Simulation summary

| Crystal | Space group | System | Theory | Ionization potential [eV] |
|---|---|---|---|---|
| CuHfSe₃Tl | Cmcm | (011) surface, outermost layer Cu, subsurface Se, from the bulk band edges | HSE06 | 5.28 |
| AgCr₂O₈Sc | I-4m2 | (100) surface, outermost layer O, subsurface O and AgScCr₂O₄, from the bulk band edges | HSE06 | 7.23 |
| AlO₆Ta₂ | P4₂/mnm | (100) surface, outermost layer O, subsurface 2 O, from the bulk band edges | HSE06 | 5.13 |
| FeKNa₂O₃ | Pnma | (001) surface, outermost layer 2 Na, subsurface O, from the bulk band edges | r²SCAN+U | 2.01 |
| GeMg₂N₄Sn | Pmn2₁ | (010) surface, outermost layer Mg₂N₂, subsurface SnGeN, from the bulk band edges | r²SCAN | 5.03 |
| H₂O₅Sr₃V₂ | Immm | (103) surface, outermost layer H, subsurface O, Sr and VO, from the bulk band edges | r²SCAN | 3.17 |
| Ba₂MgO₆Se | Fm-3m | (100) surface, outermost layer MgSeO₄, subsurface O, from the bulk band edges | r²SCAN | 6.66 |
| Ba2SiTe4 | P21/m | (001) surface, ending in Ba over Te, from the bulk band edges | r²SCAN+rVV10 | 3.98 |
| Al8SbAs7 | F-43m | (100) surface, ending in half a plane of Al over 4 As, from the bulk band edges | HSE06 | 5.70 |
| SbSe₂ | C2/m | (010) surface, outermost layer SbSe₂, subsurface SbSe₂, from the bulk band edges | r²SCAN+rVV10 | 5.20 |
| ZnIr2S4 | Fd-3m | (111) surface, ending in half a plane of Ir over Zn, from the bulk band edges | r²SCAN | 4.87 |
| BaCaSi | Pnma | (100) surface, outermost layer Ba, subsurface Ca, from the bulk band edges | HSE06 | 2.11 |